Relaxed structures from a DFT study of Al on Si's site at the Si core of the 30° Shockley partial in SiC (F-43m)

They can include metastable forms and reference structures, such as a clean host or a free molecule. Learned potentials proposed many of the starting structures, and made any amorphous part.

The defect in the dipole's cell (AlC288Si287, charge +1), relaxed in r2SCAN:
576
Lattice="16.4965 -15.1155 0.7512 15.6266 15.1155 -0.6638 0 0 12.3218" pbc="T T T"
C 9.607 7.229 -0.275
Si 20.337 5.353 -0.161
C 20.322 7.227 -0.17
Si 11.403 7.856 -0.192
Si 22.091 7.861 -0.225
C 11.422 9.749 -0.175
Si 13.271 2.825 -0.089
Si 18.614 2.833 -0.069
C 13.223 4.709 -0.141
C 18.573 4.714 -0.117
Si 15.001 5.338 -0.12
C 14.986 7.224 -0.134
Si 16.764 7.852 -0.128
C 16.771 9.737 -0.107
Si 13.215 10.372 -0.114
Si 18.547 10.363 -0.125
C 18.569 12.247 -0.075
Si 11.668 0.301 0.043
Si 16.941 0.312 0.044
C 16.856 2.197 -0.046
C 13.263 12.264 -0.046
Si 15.061 12.894 -0.025
C 9.975 -0.363 0.115
C 15.181 -0.319 0.057
Si 9.988 -2.251 0.228
Si 20.638 -2.201 0.189
C 22.508 -5.348 0.316
C 24.229 -2.788 0.305
Si 8.253 -4.813 0.365
Si 24.298 -4.682 0.375
C 8.274 -2.994 0.359
C 6.464 -5.393 0.453
Si 4.705 -2.234 0.545
Al 26.145 -2.21 0.619
C 4.734 -0.338 0.655
Si 3.047 0.318 0.74
C 31.677 -0.322 0.839
C 26.346 -0.219 0.899
Si 29.925 0.315 0.884
C 3.236 2.209 0.91
Si 5.058 2.819 0.972
Si 26.556 2.911 1.118
C 5.097 4.712 1.056
Si 24.779 0.532 1.208
C 26.549 4.772 1.162
Si 6.904 5.317 1.189
Si 8.708 7.875 1.237
C 7.368 -0.502 1.258
C 8.785 2.144 1.317
C 24.77 2.33 1.267
C 10.525 4.701 1.328
Si 22.994 5.389 1.293
C 22.986 7.251 1.299
Si 10.565 2.809 1.385
Si 21.26 2.859 1.414
C 15.903 4.71 1.43
C 21.236 4.732 1.373
Si 12.313 5.334 1.381
Si 17.674 5.342 1.421
C 12.304 7.224 1.362
C 17.657 7.223 1.408
Si 14.09 7.852 1.403
Si 19.429 7.853 1.38
C 14.105 9.742 1.426
C 19.43 9.731 1.397
Si 15.89 10.369 1.443
C 14.181 2.194 1.476
C 19.518 2.205 1.478
Si 15.949 2.827 1.479
C 15.933 12.259 1.502
Si 17.719 12.893 1.492
C 12.527 -0.325 1.621
C 17.859 -0.317 1.598
C 23.211 -0.276 1.602
Si 9 0.269 1.57
Si 14.281 0.31 1.587
Si 19.61 0.323 1.577
C 14.401 -12.9 1.684
Si 16.189 -12.271 1.665
C 16.231 -10.38 1.727
Si 18.02 -9.755 1.74
Si 16.221 -4.718 1.74
C 16.176 -2.832 1.692
Si 12.61 -2.209 1.707
Si 17.945 -2.205 1.692
Si 12.7 -9.727 1.773
C 12.692 -7.852 1.794
C 18.032 -7.863 1.764
Si 14.468 -7.227 1.763
Si 19.82 -7.24 1.8
C 14.447 -5.345 1.752
C 19.811 -5.344 1.783
Si 10.888 -4.732 1.815
Si 21.6 -4.716 1.829
C 10.855 -2.852 1.78
C 21.559 -2.812 1.779
Si 7.359 -2.303 1.839
Si 23.355 -2.193 1.795
C 23.414 -7.888 1.918
Si 9.137 -7.243 1.895
C 9.125 -5.379 1.908
C 25.217 -5.326 1.958
Si 5.575 -4.762 2.007
C 5.59 -2.893 2.034
Si 27.031 -4.716 2.11
Si 5.797 0.274 2.111
C 27.105 -2.849 2.239
Si 28.873 -2.229 2.264
C 2.187 -0.327 2.273
Si 0.441 0.314 2.319
C 28.995 -0.316 2.403
Si 27.277 0.374 2.461
C 5.988 2.152 2.502
C 27.383 2.252 2.643
Si 25.667 5.39 2.727
Si 7.816 2.743 2.779
Si 23.87 2.929 2.829
C 7.813 4.662 2.766
C 23.888 4.775 2.819
Si 9.606 5.319 2.84
C 9.607 7.227 2.806
C 13.22 4.705 2.939
Si 20.337 5.356 2.92
C 14.987 7.223 2.946
C 20.323 7.232 2.91
Si 11.405 7.85 2.89
Si 22.092 7.87 2.852
C 11.423 9.741 2.91
C 11.483 2.183 2.968
C 16.857 2.197 3.031
C 22.156 2.234 2.961
Si 13.265 2.819 2.994
Si 18.613 2.835 3.01
C 18.574 4.716 2.961
Si 15 5.336 2.961
Si 16.767 7.852 2.952
C 16.778 9.74 2.972
Si 13.216 10.369 2.968
Si 18.557 10.368 2.955
C 13.272 12.266 3.042
C 18.601 12.258 3.003
C 15.195 -0.321 3.132
C 20.52 -0.309 3.144
Si 11.585 0.302 3.135
Si 16.946 0.312 3.119
Si 22.241 0.367 3.085
Si 15.061 12.894 3.059
C 17.058 -12.904 3.195
Si 13.542 -12.252 3.245
Si 18.857 -12.276 3.208
C 13.512 -2.84 3.246
Si 15.272 -2.206 3.219
C 9.791 -0.343 3.216
C 13.569 -10.368 3.299
C 18.904 -10.385 3.281
Si 20.702 -9.765 3.337
Si 15.352 -9.744 3.277
C 15.355 -7.857 3.3
Si 11.804 -7.231 3.347
Si 17.138 -7.233 3.301
C 11.785 -5.357 3.34
C 17.121 -5.345 3.289
Si 13.553 -4.721 3.293
Si 18.902 -4.721 3.307
C 18.857 -2.83 3.258
Si 9.944 -2.218 3.313
Si 20.631 -2.202 3.277
C 10.031 -7.867 3.407
C 20.72 -7.868 3.355
Si 22.515 -7.245 3.43
C 22.518 -5.335 3.4
C 24.322 -2.766 3.417
C 6.456 -5.375 3.532
Si 8.217 -4.733 3.451
Si 24.316 -4.696 3.464
C 8.18 -2.818 3.45
Si 4.768 -2.243 3.62
Si 26.17 -2.218 3.7
C 4.946 -0.35 3.712
Si 3.146 0.302 3.802
C 31.644 -0.322 3.919
C 26.304 -0.294 3.952
Si 29.899 0.323 3.964
C 3.26 2.197 3.983
Si 5.073 2.808 4.045
C 5.103 4.707 4.129
Si 26.55 2.915 4.212
C 26.544 4.772 4.25
Si 6.906 5.315 4.265
Si 8.709 7.868 4.319
Si 24.757 0.517 4.364
C 8.751 2.125 4.416
C 24.771 2.314 4.355
C 10.518 4.691 4.411
Si 22.989 5.392 4.375
C 12.304 7.217 4.443
C 22.984 7.253 4.372
Si 10.552 2.795 4.472
Si 21.251 2.858 4.504
C 15.904 4.709 4.509
C 21.232 4.732 4.453
Si 12.311 5.326 4.463
Si 17.674 5.341 4.501
C 17.657 7.222 4.488
Si 14.091 7.848 4.483
Si 19.429 7.851 4.461
C 14.108 9.739 4.505
C 19.429 9.728 4.481
Si 15.894 10.368 4.521
Si 14.284 0.308 4.648
C 14.184 2.193 4.553
C 19.509 2.205 4.558
Si 15.95 2.825 4.558
C 15.94 12.259 4.577
Si 17.725 12.894 4.564
Si 16.184 -12.269 4.746
C 12.534 -0.328 4.669
C 17.843 -0.319 4.676
C 23.183 -0.286 4.679
Si 19.589 0.322 4.659
C 14.392 -12.898 4.766
C 16.228 -10.379 4.808
Si 18.017 -9.752 4.821
C 18.031 -7.861 4.845
Si 14.467 -7.228 4.846
C 14.445 -5.346 4.835
Si 16.219 -4.72 4.822
C 10.856 -2.858 4.835
C 16.171 -2.834 4.775
Si 12.609 -2.212 4.774
Si 17.938 -2.206 4.773
Si 8.929 0.262 4.822
Si 12.697 -9.729 4.857
C 12.69 -7.853 4.878
Si 19.82 -7.239 4.881
C 19.812 -5.344 4.864
Si 10.888 -4.736 4.881
Si 21.601 -4.717 4.913
C 21.57 -2.815 4.855
Si 23.36 -2.186 4.897
C 23.415 -7.889 4.997
Si 9.136 -7.247 4.956
C 9.125 -5.383 4.952
C 25.217 -5.333 5.044
Si 5.572 -4.768 5.099
C 5.578 -2.902 5.147
Si 7.337 -2.296 5.1
Si 27.024 -4.728 5.185
C 27.05 -2.818 5.269
Si 28.874 -2.219 5.334
C 2.198 -0.324 5.315
Si 0.446 0.315 5.372
Si 5.721 0.29 5.364
C 28.978 -0.314 5.485
Si 27.25 0.361 5.592
C 5.956 2.177 5.601
C 7.341 -0.49 5.68
C 27.372 2.241 5.725
C 7.807 4.671 5.848
Si 25.656 5.397 5.813
Si 7.798 2.758 5.87
Si 23.866 2.929 5.925
C 23.878 4.783 5.894
Si 9.605 5.319 5.922
C 9.608 7.227 5.887
Si 22.09 7.861 5.932
C 11.501 2.184 6.046
C 22.147 2.227 6.036
C 13.225 4.706 6.019
C 18.572 4.714 6.043
Si 15.003 5.336 6.041
Si 20.335 5.353 6.002
C 14.988 7.221 6.027
C 20.321 7.227 5.991
Si 11.405 7.851 5.967
Si 16.766 7.85 6.032
C 11.423 9.75 5.981
Si 13.22 10.368 6.044
Si 18.549 10.362 6.035
C 16.853 2.196 6.114
Si 13.272 2.823 6.072
Si 18.611 2.833 6.093
C 16.774 9.735 6.053
C 18.572 12.246 6.085
C 13.267 12.264 6.109
Si 15.068 12.895 6.132
C 15.177 -0.321 6.215
C 20.489 -0.309 6.208
Si 11.668 0.3 6.204
Si 16.935 0.311 6.201
Si 22.217 0.347 6.169
C 17.061 -12.905 6.268
Si 13.535 -12.257 6.328
Si 18.861 -12.277 6.283
C 13.5 -2.836 6.327
C 18.854 -2.833 6.334
Si 15.263 -2.205 6.3
C 9.975 -0.363 6.276
C 13.566 -10.373 6.381
C 18.906 -10.386 6.355
Si 20.704 -9.77 6.414
Si 15.349 -9.746 6.359
C 15.354 -7.86 6.381
C 20.72 -7.871 6.434
Si 11.798 -7.227 6.429
Si 17.136 -7.235 6.382
C 11.776 -5.35 6.421
C 17.12 -5.347 6.369
Si 13.546 -4.719 6.374
Si 18.9 -4.723 6.387
Si 9.988 -2.251 6.389
Si 20.626 -2.199 6.354
C 10.022 -7.851 6.489
Si 22.516 -7.248 6.511
C 22.518 -5.338 6.481
Si 8.252 -4.814 6.525
C 8.274 -2.995 6.519
C 24.316 -2.767 6.503
C 6.464 -5.393 6.611
Si 24.315 -4.696 6.552
Si 4.708 -2.235 6.705
Si 26.148 -2.187 6.8
C 4.735 -0.338 6.815
Si 3.048 0.318 6.898
C 31.671 -0.322 6.989
Si 29.921 0.32 7.042
C 26.284 -0.279 7.08
C 3.236 2.209 7.07
Si 5.059 2.819 7.132
C 5.098 4.712 7.217
Si 26.523 2.907 7.298
C 26.543 4.771 7.328
Si 6.904 5.316 7.35
C 7.368 -0.503 7.418
C 24.748 2.352 7.425
Si 8.709 7.867 7.402
C 8.785 2.144 7.478
Si 10.565 2.808 7.546
C 10.525 4.699 7.489
C 21.233 4.732 7.534
Si 12.314 5.33 7.54
Si 22.989 5.396 7.456
C 12.306 7.219 7.519
C 22.983 7.257 7.457
Si 19.43 7.853 7.542
C 14.182 2.193 7.638
C 19.512 2.205 7.641
Si 15.95 2.825 7.641
Si 21.258 2.854 7.583
C 15.904 4.709 7.591
Si 17.674 5.341 7.583
C 17.658 7.223 7.569
Si 14.092 7.849 7.562
C 14.108 9.74 7.583
C 19.431 9.731 7.558
Si 15.893 10.368 7.602
C 23.085 -0.312 7.689
Si 9.001 0.269 7.731
Si 14.282 0.309 7.749
Si 19.59 0.32 7.736
C 15.938 12.259 7.658
Si 17.723 12.893 7.65
C 14.398 -12.901 7.843
Si 16.188 -12.271 7.825
C 12.527 -0.325 7.783
C 17.843 -0.32 7.758
Si 24.719 0.531 7.753
C 16.229 -10.382 7.887
Si 18.019 -9.756 7.901
Si 12.693 -9.731 7.937
C 18.03 -7.865 7.925
Si 14.465 -7.229 7.925
C 14.444 -5.347 7.913
C 19.808 -5.349 7.944
Si 16.218 -4.72 7.9
C 10.855 -2.852 7.941
C 16.17 -2.835 7.851
C 21.553 -2.826 7.932
Si 12.609 -2.209 7.868
Si 17.936 -2.207 7.851
C 12.689 -7.854 7.955
Si 19.819 -7.242 7.962
Si 10.887 -4.731 7.976
Si 21.596 -4.72 7.994
Si 7.359 -2.303 8
Si 23.333 -2.175 7.965
C 23.415 -7.889 8.08
Si 9.135 -7.241 8.057
C 9.124 -5.377 8.068
C 25.219 -5.334 8.123
Si 5.575 -4.763 8.168
C 5.59 -2.893 8.195
Si 27.028 -4.732 8.263
C 27.062 -2.83 8.321
Si 5.796 0.273 8.272
Si 28.885 -2.222 8.41
C 2.187 -0.327 8.429
Si 0.441 0.315 8.476
C 29.024 -0.321 8.557
Si 27.301 0.331 8.65
C 5.988 2.152 8.663
C 27.378 2.23 8.797
Si 7.816 2.743 8.94
C 7.812 4.661 8.927
Si 25.661 5.396 8.891
Si 23.886 2.956 8.997
C 23.877 4.803 8.981
Si 9.606 5.317 9.002
C 9.608 7.224 8.967
Si 11.406 7.847 9.044
Si 22.093 7.872 9.014
C 11.483 2.183 9.129
C 22.164 2.227 9.119
C 13.22 4.706 9.101
C 18.574 4.716 9.124
Si 15 5.336 9.122
Si 20.338 5.356 9.081
C 14.987 7.223 9.108
C 20.324 7.232 9.071
Si 16.767 7.853 9.113
C 11.426 9.733 9.054
C 16.777 9.741 9.134
Si 13.217 10.368 9.124
Si 18.557 10.368 9.116
Si 22.22 0.336 9.235
C 16.857 2.197 9.195
Si 13.265 2.819 9.155
Si 18.614 2.834 9.174
C 13.275 12.262 9.186
C 18.6 12.259 9.164
Si 15.063 12.893 9.212
C 15.196 -0.321 9.297
C 20.489 -0.312 9.302
Si 11.586 0.302 9.296
Si 16.947 0.312 9.284
C 17.059 -12.905 9.353
Si 13.534 -12.261 9.405
Si 18.857 -12.276 9.368
C 18.904 -10.385 9.441
Si 15.349 -9.747 9.438
C 17.118 -5.348 9.449
C 13.512 -2.839 9.408
C 18.847 -2.834 9.412
Si 15.272 -2.206 9.381
Si 20.619 -2.204 9.432
C 9.792 -0.343 9.377
C 13.567 -10.373 9.459
Si 20.702 -9.766 9.498
C 15.353 -7.86 9.46
C 20.72 -7.868 9.515
Si 11.803 -7.23 9.508
Si 17.135 -7.235 9.461
C 11.786 -5.355 9.501
Si 13.553 -4.721 9.454
Si 18.898 -4.723 9.466
Si 9.944 -2.218 9.474
C 10.031 -7.861 9.569
Si 22.516 -7.244 9.593
C 22.519 -5.333 9.559
Si 8.217 -4.732 9.612
Si 24.318 -4.685 9.629
C 8.18 -2.817 9.612
C 24.326 -2.75 9.573
C 6.456 -5.373 9.694
Si 4.767 -2.243 9.782
Si 26.194 -2.208 9.88
C 4.945 -0.351 9.872
Si 3.144 0.302 9.962
C 31.658 -0.324 10.077
Si 29.917 0.316 10.131
Si 24.783 0.524 10.139
C 3.259 2.196 10.144
C 26.423 -0.318 10.184
Si 5.073 2.808 10.206
C 5.103 4.706 10.29
Si 26.547 2.915 10.373
C 26.551 4.778 10.406
Si 6.906 5.315 10.426
C 24.787 2.344 10.511
Si 22.99 5.399 10.537
C 22.984 7.259 10.538
Si 8.708 7.872 10.48
C 8.751 2.125 10.577
Si 10.551 2.795 10.633
C 10.517 4.691 10.572
C 21.235 4.733 10.615
Si 12.309 5.329 10.623
C 12.301 7.221 10.603
C 17.657 7.223 10.65
Si 14.089 7.85 10.644
Si 19.429 7.852 10.623
C 19.428 9.729 10.643
C 14.184 2.194 10.716
C 19.517 2.205 10.722
Si 15.951 2.826 10.72
Si 21.262 2.856 10.656
C 15.904 4.71 10.671
Si 17.675 5.341 10.662
C 14.105 9.741 10.665
Si 15.89 10.369 10.682
C 15.935 12.26 10.737
Si 17.721 12.894 10.725
C 12.535 -0.328 10.831
C 17.85 -0.318 10.847
C 23.208 -0.275 10.802
Si 14.285 0.31 10.812
Si 19.599 0.322 10.823
C 14.398 -12.901 10.923
Si 16.185 -12.269 10.905
C 16.173 -2.833 10.936
Si 12.61 -2.211 10.936
Si 17.941 -2.206 10.934
C 16.229 -10.38 10.968
Si 18.017 -9.752 10.981
Si 12.699 -9.726 11.017
C 12.693 -7.85 11.038
C 18.03 -7.862 11.005
Si 14.468 -7.227 11.006
Si 19.819 -7.239 11.042
C 14.446 -5.344 10.996
C 19.809 -5.345 11.023
Si 10.889 -4.734 11.043
Si 16.22 -4.719 10.982
C 10.857 -2.856 10.996
C 21.554 -2.813 10.998
Si 23.347 -2.174 11.047
Si 8.929 0.262 10.984
Si 9.136 -7.243 11.117
C 9.126 -5.38 11.114
Si 21.597 -4.714 11.071
C 23.415 -7.89 11.158
C 25.218 -5.334 11.201
Si 5.572 -4.768 11.261
Si 27.034 -4.73 11.334
C 5.577 -2.902 11.309
Si 7.336 -2.296 11.262
C 27.105 -2.875 11.352
Si 28.871 -2.231 11.487
C 2.199 -0.324 11.478
Si 0.447 0.313 11.537
Si 5.72 0.29 11.526
C 29.022 -0.322 11.656
Si 27.297 0.348 11.722
C 7.34 -0.49 11.841
C 5.955 2.176 11.762
C 27.396 2.244 11.872
Si 7.797 2.759 12.031
Si 23.892 2.931 12.048
C 7.807 4.671 12.008
Si 25.664 5.4 11.967
C 23.886 4.785 12.058
Si 9.604 5.322 12.083
C 11.5 2.185 12.207
C 22.167 2.239 12.197
Si 22.266 0.368 12.291
C 17.061 -12.905 12.43
Si 18.86 -12.278 12.444
C 20.535 -0.306 12.383
Si 13.544 -12.255 12.484
C 13.573 -10.369 12.54
C 18.905 -10.387 12.516
Si 15.353 -9.744 12.519
C 15.357 -7.858 12.541
Si 17.138 -7.233 12.542
C 17.123 -5.345 12.53
Si 13.548 -4.717 12.535
Si 18.904 -4.72 12.547
C 13.503 -2.834 12.489
C 18.861 -2.829 12.496
Si 15.267 -2.204 12.462
Si 20.702 -9.771 12.574
C 20.717 -7.875 12.594
C 10.025 -7.848 12.649
Si 11.801 -7.225 12.588
C 11.777 -5.348 12.582
Si 22.511 -7.25 12.671
